Simulation summary

LAK predicts that the neutral Ag_Sn defect in cubic Li2AgSn (Fm-3m) (32-atom supercell, elemental reference states) (remark: doubtful: it includes the strain energy of another functional's geometry) has a defect formation enthalpy ΔHf of 0.12 eV.
PBEsol predicts that the Pb_In defect in a sheet of InTe (25% Pb substitution) has a thickness between the outermost atoms of 5.899 Å, an average nearest-neighbor distance at the 4-coordinate dopant site of 2.990 Å and an areal strain based on area per atom of 2.688 %.
r²SCAN predicts that monoclinic PdNi7Ge4Si4 (Pm) has a density of electronic states g(E) within roughly 0.4 eV on either side of the Fermi level of 0.287 states/eV per atom.
PBE predicts that fcc Ru has a unit-cell parameter a of 3.810 Å, a crystallographic density Dx of 12.14 g/cm³, a mean NN distance of 2.694 Å and a closest atom–atom distance of 2.694 Å. In the lab, Ru (cph, P63/mmc) shows a density of 12.45 g/cm³ (293 K).
PBEsol predicts that the neutral Vac_Al defect in CsCl-type IrAl (simulation box of 32 atoms) (remark: doubtful) has a density of electronic states g(E) within roughly 0.4 eV on either side of the Fermi level of 0.133 states/eV per atom.
r2SCAN+SOC gives the neutral Vac_Ir defect in tetragonal WIrO4 (I4_1md) (simulation box of 24 atoms) a density of electronic states g(E) within roughly 0.4 eV on either side of the Fermi level of 0.228 states/eV per atom.
PBEsol gives the (111) cubic Li3As surface (Pm-3m) (slab thickness = 4.5 Å) a surface formation energy of 0.45 J/m².
PBEsol gives the (0001) trigonal Ni2Ga3 surface (P-3m1) (slab thickness = 4.9 Å) a density of electronic states g(E) within roughly 0.2 eV on either side of the Fermi level of 0.574 states/eV per atom.
LDA gives a (001) film of HfTa2Ge2Si4 (film thickness ~13 Å, plane indexed on the ordered lattice, Ti replacing the outermost Si atoms) a density of electronic states g(E) within roughly 0.2 eV on either side of the Fermi level of 0.968 states/eV per atom.
PBEsol predicts that a sheet of Zn3Pb2SiCl18 has an EA of 6.13 eV.
PBE gives orthorhombic PtNiSi2 (Pmn2_1) a mean atomic volume of 13.9 Å3/atom.
HSE06 predicts that the (110) surface of zinc-blende BP (F-43m) (16.0 Å film) has an EA of 4.79 eV.
PBEsol predicts that a (010) film of MgAl5 (about 7 Å thick ({110} on the underlying cubic axes), with In for the outermost Al) has a density of electronic states g(E) within roughly 0.2 eV on either side of the Fermi level of 0.446 states/eV per atom.
SCAN predicts that the I_Te defect (site 2 of 4) in monoclinic Sn2GeSeTe2 (Cm) (12.5% I substitution) has a calculated widest DOS gap near the Fermi level EF of 0.320 eV and a calculated E_LUMO − E_HOMO of 0.000 eV.
LDA predicts that the (11-20) surface of wurtzite MgTe (P63mc) (11.4 Å film) has an ionisation energy of 6.12 eV.
r2SCAN+rVV10 gives the Pb_As defect (next to 6 Te) in monoclinic As2Te3 (C2/m) (1 out of 12) (remark: doubtful) a calculated widest DOS gap near the Fermi level EF of 0.370 eV. In the lab, undoped As2Te3 (C2/m) shows a band gap of 1.0 eV (298 K).
rev-vdW-DF2 gives the Ga_Li defect in tetragonal LiAl (I4_1/amd) (-0.75% biaxial strain in the (001) plane, 1/16 doping) a density of electronic states g(E) within roughly 0.4 eV on either side of the Fermi level of 0.181 states/eV per atom.
PBE gives rhombohedral TaCu (R-3m) a unit-cell parameter a of 2.797 Å and a cell length c of 13.83 Å.
PBE+D3(BJ) gives the (100) orthorhombic ordered Ga0.4Al0.6P0.4As0.6 surface (Imm2) (slab thickness = 6.0 Å) a calculated minimum vertical band gap of 0.676 eV.
PBE gives the (100) orthorhombic ordered GaP0.2As0.4Sb0.4 surface (Imm2) (slab thickness = 4.2 Å) an ionisation energy of 5.13 eV.
PET-MAD-S 1.6+D3(BJ) (machine-learned potential) predicts that monoclinic SnPtS4 (P2/m) has a mean atomic volume of 20.7 Å3/atom.
PBEsol gives the (0001) surface of geikielite (MgTiO3) (R-3) (18.5 Å film) an EA of 2.39 eV.
LDA gives Ti2CoAl3 (P4mm) a density of electronic states g(E) within roughly 0.4 eV on either side of the Fermi level of 0.816 states/eV per atom.
PBE gives the neutral H_i defect in alpha-NaAlO2 (simulation box of 52 atoms) a total spin moment ms of the cell of 1 μ_B and a largest local magnetic moment (spin contribution) of 0.502 μ_B.
PBE gives a (001) film of HfGe2 (about 9 Å thick, with zirconium in place of the outermost hafnium) a density of electronic states g(E) within roughly 0.2 eV on either side of the Fermi level of 0.324 states/eV per atom.
PET-MAD-S 1.6 (machine-learned potential) predicts that a neutral Hf vacancy in rock-salt HfN (Fm-3m) (32-atom cell, Hf-rich) has a defect formation enthalpy ΔHf of 1.64 eV.
PBEsol gives a sheet of GeP (remark: doubtful: it includes the strain energy of another functional's geometry) an E_form of 0.02 eV/atom.
BLYP predicts that the Al_Ir defect (site 1 of 2) in orthorhombic WIr3O8 (Immm) (1 out of 6) has a substitution energy E_sub of -5.63 eV.
LDA predicts that the (001) MnP-type NiSi surface (slab thickness = 11.3 Å) has a density of electronic states g(E) within roughly 0.2 eV on either side of the Fermi level of 0.363 states/eV per atom.
HSE06 predicts that a sheet of GeBiSbTe4 (R3m) (2 layers) (remark: doubtful) has an EA of 4.12 eV.
LDA gives S substituting for Se (6-fold site) in a sheet of Sb4Se3Te3 (1 in 6) an ionisation energy of 5.37 eV.
LDA predicts that the (100) orthorhombic ordered Si0.5Ge0.5 surface (Ama2) (7.8 Å layer with hydrogen surface passivation) has an EA of 3.63 eV.